First-principles data

| crystal | system | theory | remark | result |
|---|---|---|---|---|
| amorphous LaAlO3 network | one N2 molecule, at one cell's bottleneck, in a ring of 5 Al and 5 O atoms, centred 1.68 Å from the nearest atom of the undisturbed glass, closest contact N to O 2.39 Å, at the transition state | r²SCAN+rVV10 | a learned potential made the glass; bonds of the glass change | harmonic wavenumber ν̃ of the highest-frequency guest mode in a rigid glass matrix 2370 1/cm; ω_harm of the guest (2nd highest mode, fixed host) 360 1/cm; 3rd highest guest harmonic frequency in the frozen-host approximation 320 1/cm; 4th highest harmonic vibrational wavenumber of the guest in the rigid glass 280 1/cm; 5th highest harmonic vibrational wavenumber of the guest in the rigid glass 230 1/cm |
| amorphous MgSiO3 network | one He atom, at one cell's bottleneck, in a ring of 3 Mg, 1 Si and 4 O atoms, centred 2.02 Å from the nearest atom of the undisturbed glass, closest contact He to O 2.15 Å, at the transition state | r²SCAN+rVV10 | a learned potential made the glass | harmonic wavenumber ν̃ of the highest-frequency guest mode in a rigid glass matrix 640 1/cm; ω_harm of the guest (2nd highest mode, fixed host) 440 1/cm |
| amorphous Y2Si2O7 network | one Ar atom, at one cell's bottleneck, in a ring of 4 Y, 2 Si and 6 O atoms, centred 1.83 Å from the nearest atom of the undisturbed glass, closest contact Ar to O 2.56 Å, at the transition state | r²SCAN+rVV10 | a learned potential made the glass; bonds of the glass change; one of the path's saddles is unconfirmed, so the barrier may be too low | harmonic wavenumber ν̃ of the highest-frequency guest mode in a rigid glass matrix 290 1/cm; ω_harm of the guest (2nd highest mode, fixed host) 210 1/cm |
| a-SiO2 (1 OH per 6 Si, Si36O75H6 supercell) | one NO molecule, transition-state structure in one cell's limiting constriction, whose centre lies 1.18 Å from the nearest atom of the undistorted network, shortest contact 2.03 Å from guest O to host H | r²SCAN+rVV10 | the glass is a bond-switching model; the search can miss sites where the gas takes an electron or reacts; what the saddle joins is unconfirmed; the top is approximate, as no saddle converged | harmonic wavenumber ν̃ of the highest-frequency guest mode in a rigid glass matrix 1930 1/cm; ω_harm of the guest (2nd highest mode, fixed host) 240 1/cm; 3rd highest guest harmonic frequency in the frozen-host approximation 200 1/cm; 4th highest harmonic vibrational wavenumber of the guest in the rigid glass 150 1/cm; 5th highest harmonic vibrational wavenumber of the guest in the rigid glass 100 1/cm |
| borosilicate glass with an atomic ratio B:Si = 4:15 (modeled as Si30B8O72) | one CO2 molecule, energetically preferred site in one glass model, centered 2.8 Å from the nearest atom of the unperturbed network, closest approach C–O at 2.84 Å, guest at rest | r²SCAN+rVV10 | the glass is a bond-switching model | harmonic wavenumber ν̃ of the highest-frequency guest mode in a rigid glass matrix 2400 1/cm; ω_harm of the guest (2nd highest mode, fixed host) 1350 1/cm; 3rd highest guest harmonic frequency in the frozen-host approximation 640 1/cm; 4th highest harmonic vibrational wavenumber of the guest in the rigid glass 630 1/cm; 5th highest harmonic vibrational wavenumber of the guest in the rigid glass 130 1/cm; 6th highest harmonic vibrational wavenumber of the guest in the rigid glass 130 1/cm |
| amorphous WO3 network | one N2 molecule, energetically preferred site in one glass model, centered 2.48 Å from the nearest atom of the unperturbed network, closest approach N–W at 2.66 Å, guest at rest | r²SCAN+rVV10 | a learned potential made the glass; bonds of the glass change; its cells are open ones, with large voids; counted from a lower form of the glass | harmonic wavenumber ν̃ of the highest-frequency guest mode in a rigid glass matrix 2510 1/cm; ω_harm of the guest (2nd highest mode, fixed host) 240 1/cm; 3rd highest guest harmonic frequency in the frozen-host approximation 190 1/cm; 4th highest harmonic vibrational wavenumber of the guest in the rigid glass 150 1/cm; 5th highest harmonic vibrational wavenumber of the guest in the rigid glass 120 1/cm; 6th highest harmonic vibrational wavenumber of the guest in the rigid glass 60 1/cm |
| amorphous GeSe2 | one HF molecule, at one cell's lowest site, centred 3.08 Å from the nearest atom of the undisturbed glass, closest contact H to Se 2.29 Å, at rest | r²SCAN+rVV10 | a learned potential made the glass | harmonic wavenumber ν̃ of the highest-frequency guest mode in a rigid glass matrix 3480 1/cm; ω_harm of the guest (2nd highest mode, fixed host) 560 1/cm; 3rd highest guest harmonic frequency in the frozen-host approximation 520 1/cm; 4th highest harmonic vibrational wavenumber of the guest in the rigid glass 140 1/cm; 5th highest harmonic vibrational wavenumber of the guest in the rigid glass 100 1/cm; 6th highest harmonic vibrational wavenumber of the guest in the rigid glass 50 1/cm |
| amorphous GeS2 network | one CH4 molecule, transition-state structure in one cell's limiting constriction, whose centre lies 2.3 Å from the nearest atom of the undistorted network, shortest contact 2.63 Å from guest H to host S | r²SCAN+rVV10 | a learned potential made the glass; the top is approximate, as no saddle converged | harmonic wavenumber ν̃ of the highest-frequency guest mode in a rigid glass matrix 3160 1/cm; ω_harm of the guest (2nd highest mode, fixed host) 3130 1/cm; 3rd highest guest harmonic frequency in the frozen-host approximation 3130 1/cm; 4th highest harmonic vibrational wavenumber of the guest in the rigid glass 3010 1/cm; 5th highest harmonic vibrational wavenumber of the guest in the rigid glass 1530 1/cm; 6th highest harmonic vibrational wavenumber of the guest in the rigid glass 1520 1/cm |
| amorphous Al3O3N network | one triplet O2 molecule, at rest in the lowest-energy site of one cell, centered 2.43 Å from the nearest atom of the pristine glass, shortest O–O contact 2.54 Å | r²SCAN+rVV10 | a learned potential made the glass; bonds of the glass change; the search can miss sites where the gas takes an electron or reacts | harmonic wavenumber ν̃ of the highest-frequency guest mode in a rigid glass matrix 1560 1/cm; ω_harm of the guest (2nd highest mode, fixed host) 240 1/cm; 3rd highest guest harmonic frequency in the frozen-host approximation 210 1/cm; 4th highest harmonic vibrational wavenumber of the guest in the rigid glass 180 1/cm; 5th highest harmonic vibrational wavenumber of the guest in the rigid glass 160 1/cm; 6th highest harmonic vibrational wavenumber of the guest in the rigid glass 70 1/cm |
| amorphous SnO2 network | one He atom, at one cell's bottleneck, in a ring of 5 Sn and 5 O atoms, centred 1.83 Å from the nearest atom of the undisturbed glass, closest contact He to O 2.13 Å, at the transition state | r²SCAN+rVV10 | a learned potential made the glass | harmonic wavenumber ν̃ of the highest-frequency guest mode in a rigid glass matrix 640 1/cm; ω_harm of the guest (2nd highest mode, fixed host) 540 1/cm |
| amorphous MgAl2O4 network | one Ne atom, at one cell's bottleneck, in a ring of 2 Al, 2 Mg and 4 O atoms, centred 1.2 Å from the nearest atom of the undisturbed glass, closest contact Ne to Mg 1.93 Å, at the transition state | r²SCAN+rVV10 | a learned potential made the glass; bonds of the glass change | harmonic wavenumber ν̃ of the highest-frequency guest mode in a rigid glass matrix 450 1/cm; ω_harm of the guest (2nd highest mode, fixed host) 320 1/cm |
| amorphous Sc2O3 | one N2 molecule, at one cell's bottleneck, in a ring of 4 Sc and 4 O atoms, centred 1.25 Å from the nearest atom of the undisturbed glass, closest contact N to O 2.25 Å, at the transition state | r²SCAN+rVV10 | a learned potential made the glass; bonds of the glass change; for the intact gas, which may also react with the glass; one of the path's saddles is unconfirmed, so the barrier may be too low; a lower path may be missing | harmonic wavenumber ν̃ of the highest-frequency guest mode in a rigid glass matrix 2330 1/cm; ω_harm of the guest (2nd highest mode, fixed host) 370 1/cm; 3rd highest guest harmonic frequency in the frozen-host approximation 310 1/cm; 4th highest harmonic vibrational wavenumber of the guest in the rigid glass 230 1/cm; 5th highest harmonic vibrational wavenumber of the guest in the rigid glass 200 1/cm |
| amorphous Na2Si2O5 | one triplet O2 molecule, at one cell's bottleneck, centred 0.59 Å from the nearest atom of the undisturbed glass, closest contact O to O 2.21 Å, at the transition state | r²SCAN+rVV10 | a learned potential made the glass; bonds of the glass change; the search can miss sites where the gas takes an electron or reacts; a lower path may be missing | harmonic wavenumber ν̃ of the highest-frequency guest mode in a rigid glass matrix 1430 1/cm; ω_harm of the guest (2nd highest mode, fixed host) 310 1/cm; 3rd highest guest harmonic frequency in the frozen-host approximation 240 1/cm; 4th highest harmonic vibrational wavenumber of the guest in the rigid glass 210 1/cm; 5th highest harmonic vibrational wavenumber of the guest in the rigid glass 130 1/cm |
| amorphous Y2O3 network | one He atom, energetically preferred site in one glass model, centered 1.78 Å from the nearest atom of the unperturbed network, closest approach He–O at 2.42 Å, guest at rest | r²SCAN+rVV10 | a learned potential made the glass; bonds of the glass change; counted from a lower form of the glass | harmonic wavenumber ν̃ of the highest-frequency guest mode in a rigid glass matrix 380 1/cm; ω_harm of the guest (2nd highest mode, fixed host) 250 1/cm; 3rd highest guest harmonic frequency in the frozen-host approximation 180 1/cm |
| amorphous Ga2O3 network | one Kr atom, at one cell's bottleneck, in a ring of 6 Ga and 6 O atoms, centred 1.23 Å from the nearest atom of the undisturbed glass, closest contact Kr to O 2.53 Å, at the transition state | r²SCAN+rVV10 | a learned potential made the glass; bonds of the glass change; a lower path may be missing | harmonic wavenumber ν̃ of the highest-frequency guest mode in a rigid glass matrix 210 1/cm; ω_harm of the guest (2nd highest mode, fixed host) 150 1/cm |
| amorphous As2Se3 network | one triplet O2 molecule, transition-state structure in one cell's limiting constriction, whose centre lies 2.51 Å from the nearest atom of the undistorted network, shortest contact 2.64 Å from guest O to host As | r²SCAN+rVV10 | a learned potential made the glass; the search can miss sites where the gas takes an electron or reacts; what the saddle joins is unconfirmed; the barrier is only a lower bound for its path | harmonic wavenumber ν̃ of the highest-frequency guest mode in a rigid glass matrix 1460 1/cm; ω_harm of the guest (2nd highest mode, fixed host) 190 1/cm; 3rd highest guest harmonic frequency in the frozen-host approximation 160 1/cm; 4th highest harmonic vibrational wavenumber of the guest in the rigid glass 130 1/cm; 5th highest harmonic vibrational wavenumber of the guest in the rigid glass 130 1/cm |
| amorphous SiOₓ with x = 1.75 (modelled as Si40O70) | one He atom, at one cell's lowest site, centred 3.08 Å from the nearest atom of the undisturbed glass, closest contact He to O 3.10 Å, at rest | r²SCAN+rVV10 | the glass is a bond-switching model | harmonic wavenumber ν̃ of the highest-frequency guest mode in a rigid glass matrix 90 1/cm |
| amorphous TiSi2O6 network | one HCl molecule, at one cell's bottleneck, in a ring of 2 Ti, 4 Si and 6 O atoms, centred 1.8 Å from the nearest atom of the undisturbed glass, closest contact H to O 2.14 Å, at the transition state | r²SCAN+rVV10 | a learned potential made the glass; for the intact gas, which may also react with the glass | harmonic wavenumber ν̃ of the highest-frequency guest mode in a rigid glass matrix 2910 1/cm; ω_harm of the guest (2nd highest mode, fixed host) 400 1/cm; 3rd highest guest harmonic frequency in the frozen-host approximation 360 1/cm; 4th highest harmonic vibrational wavenumber of the guest in the rigid glass 240 1/cm; 5th highest harmonic vibrational wavenumber of the guest in the rigid glass 190 1/cm |
| amorphous GeSe network | one N2 molecule, at one cell's bottleneck, in a ring of 10 Ge and 6 Se atoms, centred 2.32 Å from the nearest atom of the undisturbed glass, closest contact N to Se 2.79 Å, at the transition state | r²SCAN+rVV10 | a learned potential made the glass | harmonic wavenumber ν̃ of the highest-frequency guest mode in a rigid glass matrix 2360 1/cm; ω_harm of the guest (2nd highest mode, fixed host) 250 1/cm; 3rd highest guest harmonic frequency in the frozen-host approximation 210 1/cm; 4th highest harmonic vibrational wavenumber of the guest in the rigid glass 200 1/cm; 5th highest harmonic vibrational wavenumber of the guest in the rigid glass 170 1/cm |